Simulation summary

A Ca substitutional on Sb (CaSb) in ordered Sb2Se2.25S0.75 in P-1 was studied in the study of a defect (r2SCAN+rVV10, against HSE06's band edges), where its mid-gap defect formation energy in the most favourable chemical-potential limit equals 0.45 eV.
Within r²SCAN, K2Y2B2P4O18H2 in P-1 is found to have a magnetization M of 0.00 μ_B/atom.
The (1 0 4) facet of Co2ZrSi2 in I4/mmm (spin polarization neglected) was studied in r²SCAN, where its surface formation energy equals 2.27 J/m^2.
BiScO4 in I41md was studied in r2SCAN+rVV10, where its incompressibility equals 166 GPa.